DFT results

high-pressure δ-V2O5, temperature: 900, carriers: electrons, doping: 19 / r2SCAN / ratio of the maximum n-type power factor along the best axis to the worst-axis power factor at the same carrier concentration (AMSET, 900 K) 10.5 / zT_max (n-type, 900 K, assumed κ_lat) 0.53 / CBM deformation potential E_def 1.0 eV / high-frequency dielectric constant used as input to AMSET 8.1
thallium scandium selenide TlScSe2 (R-3m, No. 166), temperature: 900, carriers: electrons, doping: 19 / r2SCAN / ratio of the maximum n-type power factor along the best axis to the worst-axis power factor at the same carrier concentration (AMSET, 900 K) 5.3 / zT_max (n-type, 900 K, assumed κ_lat) 0.79 / CBM deformation potential E_def 2.0 eV / high-frequency dielectric constant used as input to AMSET 8.8 / zero-frequency dielectric constant ε(0) given to AMSET 27.6 / effective polar optical phonon energy 21 meV